DFT results

Compound	Space group	System	Functional	Remark	Exfoliation energy from HSE06 with the Tkatchenko–Scheffler correction [meV Å⁻²]
NaPSn	P6<sub>3</sub>mc	scheme: MBD-FI, parts: layers	HSE06+TS (on r²SCAN+rVV10's structures)	unreliable with an alkali metal	100.9
HfTaSe4	P2/m	scheme: MBD-FI, parts: layers	HSE06+TS (on r²SCAN+rVV10's structures)	-	28.7
Co<sub>2</sub>O<sub>6</sub>SbTa	P-3	scheme: MBD-FI, parts: layers	HSE06+TS (on r²SCAN+U+rVV10's structures)	-	23.6
CsNaO	R-3m	scheme: MBD-FI, parts: layers	HSE06+TS (on r²SCAN+rVV10's structures)	unreliable with an alkali metal	238.1
CdH<sub>6</sub>N<sub>2</sub>O<sub>6</sub>P<sub>2</sub>	P-3	scheme: MBD-FI, parts: layers	HSE06+TS (on r²SCAN+D4's structures)	-	118.9